First-principles data

LaMg4Y (space group F-43m) by MS0 → near-Fermi-level density of states (DOS, window half-width ≈ 0.4 eV) 0.943 states/eV per atom
AlAu2Ca (space group Pnma) by LDA → near-Fermi-level density of states (DOS, window half-width ≈ 0.4 eV) 0.349 states/eV per atom
TlSe-type InGaSe2 (space group I4/mcm), neutral He interstitial, 32-atom cell by TM → near-Fermi-level density of states (DOS, window half-width ≈ 0.4 eV) 0.132 states/eV per atom
MgRhSb (space group F-43m), tin-on-magnesium substitution, 1/8 substitution by r²SCAN → near-Fermi-level density of states (DOS, window half-width ≈ 0.4 eV) 0.537 states/eV per atom
CaMo2O4 (space group Cmcm) by LDA → near-Fermi-level density of states (DOS, window half-width ≈ 0.4 eV) 0.299 states/eV per atom
Fe8MgSc3 (space group R3m) by r2SCAN+rVV10 → near-Fermi-level density of states (DOS, window half-width ≈ 0.4 eV) 0.758 states/eV per atom, DOS spin polarization near EF -52.02 %, largest local magnetic moment (spin contribution) 2.600 Bohr magnetons
NZr3 (space group R-3c), neutral vacant nitrogen site, cell size N_atoms = 32 by HISS → near-Fermi-level density of states (DOS, window half-width ≈ 0.4 eV) 0.522 states/eV per atom
hcp Ag (space group P63/mmc), substitutional antimony, 3.12% Sb doping by HSE06 → near-Fermi-level density of states (DOS, window half-width ≈ 0.4 eV) 0.251 states/eV per atom
La3SrZn2 (space group P4/mmm), copper-on-zinc substitution, 1/8 substitution by r²SCAN (remark: doubtful: the cells may be in different spin or electronic states, so their differences needn't come from the stated change) → near-Fermi-level density of states (DOS, window half-width ≈ 0.4 eV) 0.963 states/eV per atom
Ir9PtW2 (space group P4/mmm) by HLE17 → near-Fermi-level density of states (DOS, window half-width ≈ 0.4 eV) 0.748 states/eV per atom
CuAu-type BiLi, antimony-on-bismuth substitution, 1/16 substitution by AM05 → near-Fermi-level density of states (DOS, window half-width ≈ 0.4 eV) 0.335 states/eV per atom
Co2GaIr2Ti2Zn (space group P-4m2), hafnium-on-titanium substitution (site 2 of 2), 1/8 substitution by PBEsol → near-Fermi-level density of states (DOS, window half-width ≈ 0.4 eV) 0.465 states/eV per atom, DOS spin polarization near EF 36.78 %, total magnetization of the cell 4.105 Bohr magnetons, largest local magnetic moment (spin contribution) 0.575 Bohr magnetons
Si8Ge5Sn3 (space group Cm), Ga substituting for Si (site 7 of 8), 1 in 16 by MS1 → near-Fermi-level density of states (DOS, window half-width ≈ 0.4 eV) 0.085 states/eV per atom
Al12RhRu (space group Amm2), neutral rhodium-on-ruthenium antisite, cell size N_atoms = 56 by BEEF-vdW → near-Fermi-level density of states (DOS, window half-width ≈ 0.4 eV) 0.334 states/eV per atom
ordered Ga0.5Al0.5As0.25Sb0.75 (space group P3m1), neutral gallium-on-aluminum antisite (site 2 of 2), cell size N_atoms = 32 by PBEsol → near-Fermi-level density of states (DOS, window half-width ≈ 0.4 eV) 0.051 states/eV per atom
SnTa3 (space group Pm-3n), copper-on-tantalum substitution, 1/24 substitution by r2SCAN+SOC → near-Fermi-level density of states (DOS, window half-width ≈ 0.4 eV) 0.785 states/eV per atom
TiRh5Zn2 (space group I4/mmm), neutral Ti-on-Zn antisite, 32-atom cell by HSE06 → near-Fermi-level density of states (DOS, window half-width ≈ 0.4 eV) 0.401 states/eV per atom
In2Pd5Sc (space group I4/mmm) by HSE06 → near-Fermi-level density of states (DOS, window half-width ≈ 0.4 eV) 0.250 states/eV per atom
YZrAs (space group I4/mmm) by r²SCAN → near-Fermi-level density of states (DOS, window half-width ≈ 0.4 eV) 0.812 states/eV per atom
Ba2CuO6Po (space group Fm-3m), tellurium-on-polonium substitution, 1/4 substitution by r²SCAN → near-Fermi-level density of states (DOS, window half-width ≈ 0.4 eV) 0.270 states/eV per atom
TaTiNb5V5 (space group P2/m) by LDA → near-Fermi-level density of states (DOS, window half-width ≈ 0.4 eV) 1.512 states/eV per atom
GaNb2 (space group I4/mmm) by N12 → near-Fermi-level density of states (DOS, window half-width ≈ 0.4 eV) 0.881 states/eV per atom
Ca3TaNb3N8 (space group R-3m), P substituting for N (3-fold site), 6.25% P by HSE06 → near-Fermi-level density of states (DOS, window half-width ≈ 0.4 eV) 0.204 states/eV per atom
HfTiAsP (space group P-6m2), Na substituting for Hf, 1 in 8 by PBEsol → near-Fermi-level density of states (DOS, window half-width ≈ 0.4 eV) 0.412 states/eV per atom
Ni5Sc4Y (space group P4/mmm) by r²SCAN → near-Fermi-level density of states (DOS, window half-width ≈ 0.4 eV) 0.646 states/eV per atom
Mn3Si (space group Fm-3m), Li substituting for Si, 1 in 8 by mBEEF (remark: doubtful: the cells may be in different spin or electronic states, so their differences needn't come from the stated change) → near-Fermi-level density of states (DOS, window half-width ≈ 0.4 eV) 0.625 states/eV per atom, DOS spin polarization near EF 27.90 %, total magnetization of the cell 54.38 Bohr magnetons, largest local magnetic moment (spin contribution) 3.308 Bohr magnetons
B11 AuTi (space group P4/nmm), zirconium-on-gold substitution, 6.25% Zr doping by N12 → near-Fermi-level density of states (DOS, window half-width ≈ 0.4 eV) 0.804 states/eV per atom
C5MoSi2Ti2 (space group R3m), neutral titanium-on-silicon antisite (site 2 of 2), cell size N_atoms = 40 by PBEsol → near-Fermi-level density of states (DOS, window half-width ≈ 0.4 eV) 0.319 states/eV per atom
ClMo3S7Zr (space group P1), middle one of the dopant pairs by r2SCAN-L → near-Fermi-level density of states (DOS, window half-width ≈ 0.4 eV) 0.183 states/eV per atom
AlCuGa4 (space group I4/mcm), indium-on-gallium substitution, 12.5% In doping by PBEsol → near-Fermi-level density of states (DOS, window half-width ≈ 0.4 eV) 0.317 states/eV per atom
ordered CdS0.25Se0.75 (space group C2/m), neutral vacant sulfur site, cell size N_atoms = 32 by HSE06 → near-Fermi-level density of states (DOS, window half-width ≈ 0.4 eV) 0.102 states/eV per atom
Sc4P3Te (space group P63/mmc), S substituting for P (site 1 of 2), 1 in 18 by PBEsol → near-Fermi-level density of states (DOS, window half-width ≈ 0.4 eV) 0.287 states/eV per atom